First-principles data

At the r2SCAN+rVV10 level, one H2 molecule in a-LaAlO3 (at one cell's bottleneck, centred 1.73 Å from the nearest atom of the undisturbed glass, closest contact H to O 1.53 Å) (remark: not checked against measurements; a learned potential made the glass; bonds of the glass change; for the intact gas, which may also react with the glass; the gas reacts beyond the saddle) shows a percolation barrier for permeation through the glass, measured from the free gas of 1.32 eV, an E_TS − E_min for diffusion (TS: highest point of the easiest path through the glass, min: lowest-energy site) of 1.24 eV and a zero-point contribution to the permeation barrier of 0.18 eV.
At the r2SCAN on r2SCAN+rVV10 geometries level, one Kr atom in a-Y2Si2O7 (at one cell's bottleneck, in a ring of 4 Y, 2 Si and 6 O atoms, centred 1.39 Å from the nearest atom of the undisturbed glass, closest contact Kr to O 2.71 Å) (remark: not checked against measurements; a learned potential made the glass; bonds of the glass change; a lower path may be missing) shows a percolation barrier for permeation through the glass, measured from the free gas of 5.12 eV and an E_TS − E_min for diffusion (TS: highest point of the easiest path through the glass, min: lowest-energy site) of 3.87 eV.